When the (10-10) facet of Ca2Zn3Al in P6_3/mmc (9.6 Å film) is calculated with DFT-r2SCAN, the surface formation energy is 0.81 J/m2.

We ran HISS on a neutral Nb vacancy in K2NbRuO6 in Fm-3m (40-atom cell) (remark: doubtful) and found that its density of states within about 0.4 eV of the Fermi energy is 0.123 states/eV per atom.

We ran DFT-PBEsol on In4GaP4As in I-4m2 and found that its S-wave velocity of the polycrystalline material is 2.622 km s⁻¹ and its Debye temperature from elastic constants is 298.5 K.

We ran DFT-PBEsol on C substituting for B in NpB12 in Fm-3m (8.33% C) and found that its DOS spin polarization near EF is 37.59 %.

We ran DFT (LDA) on Si4SeS3 in P1 (remark: doubtful: it includes the strain energy of another functional's geometry) and found that its excess enthalpy over a mechanical mixture of Cmc21 SiSe and Cmc21 SiS is 2.508 meV/atom.

We ran r²SCAN+rVV10 on a neutral Ta antisite on the Li site (Ta_Li) in LiTaCoAl in F-43m (32-atom cell) and found that its total magnetization of the cell is 2 μ_B and its maximum site-projected spin moment is 0.636 μ_B.

We ran DFT-r2SCAN on the (010) facet of Fe6PdNi5 in Cmmm (5.3 Å film) and found that its density of states within about 0.2 eV of the Fermi energy is 0.887 states/eV per atom, its DOS spin polarization near EF is -62.76 % and its maximum site-projected spin moment is 3.285 μ_B.

When a (0001) film of Ti2VMo2 (about 14 Å thick (on the ordered crystal's own axes), with Sc for the outermost Ti) is calculated with DFT-r2SCAN, the work function is 2.87 eV.

We ran MACE-MPA-0 (machine-learned potential) on Mo2WNi3P3 in Amm2 and found that its S-wave velocity of the polycrystalline material is 3.214 km s⁻¹ and its Debye temperature from elastic constants is 468.9 K.

When the (100) facet of Ir2Ni8Zn in C2/m (12.2 Å film) is calculated with HISS, the net magnetization is 0.81 Bohr magnetons per atom.

We ran DFT-HSE06 on the (110) facet of Sc4Rh3Cu in P4/mmm (11.2 Å film) and found that its density of states within about 0.2 eV of the Fermi energy is 0.582 states/eV per atom.

When a neutral Te vacancy defect (v_Te) (site 2 of 5) in MgHg4Te5 in Cm (30-atom cell, from the pure elements) is calculated with r²SCAN+SOC (remark: doubtful: it includes the strain energy of another functional's geometry), the E_form is 1.44 eV.

We ran DFT-r2SCAN on InGa6AsSb6 in Cm and found that its computed occupied-unoccupied gap is 0.000 eV.

We ran TPSS on ScSCl in Pmmn and found that its computed minimum vertical band gap is 2.168 eV.

When P at the N position (P_N) in CrNbCN in P4/mmm (1 in 8) is calculated with DFT (LDA), the density of states within about 0.4 eV of the Fermi energy is 0.504 states/eV per atom, the total magnetization of the cell is 0.000 μ_B and the maximum site-projected spin moment is 2.250 μ_B.

We ran DFT-HSE06 on Ga4AsSb3 in Cm and found that its computed largest gap near EF is 0.693 eV and its computed occupied-unoccupied gap is 0.693 eV. In the lab, GaAs0.25Sb0.75 (alloy, F-43m) shows a band gap of 0.68 eV (polycrystal, 300 K, optical).

We ran PBEsol+SOC on Ta at the Ni position (Ta_Ni) in awaruite (Ni3Fe) (1 in 24) and found that its density of states within about 0.4 eV of the Fermi energy is 0.956 states/eV per atom, its maximum site-projected spin moment is 2.848 μ_B and its maximum on-site orbital magnetic moment (absolute value) is 0.064 μ_B.

When MgPb4Se5 in C2/m is calculated with DFT-HSE06, the minimum distance between any two atoms is 2.794 Å.

When the (110) facet of Sc5Ru4Au in P4/mmm (6.8 Å film) is calculated with DFT-r2SCAN, the mean nearest-neighbour distance is 2.709 Å, the extent of the slab's atomic coordinates along the surface normal is 4.681 Å and the minimum distance between any two atoms is 2.624 Å.

We ran HSE06+D3(BJ) on SiS2 in P4_2/nmc and found that its computed energy band gap is 2.60 eV.

When the (110) facet of Zr2MoRh in Fm-3m (4.6 Å film) is calculated with rev-vdW-DF2, the work function is 4.30 eV.

We ran DFT (LDA) on the (100) facet of BaZrN2 in P4/nmm (4.1 Å film) and found that its ionization potential is 3.13 eV.

When a film with its surfaces parallel to the (100) planes of CaMgBi (about 9 Å thick (on the ordered crystal's own axes)) is calculated with DFT (LDA), the work function is 3.84 eV.

We ran DFT-HSE06 on InAlGa3P3As2 in Cm and found that its excess enthalpy over a mechanical mixture of Imm2 InAl4P3As2 and Imm2 InGa4P3As2 is 4.690 meV/atom.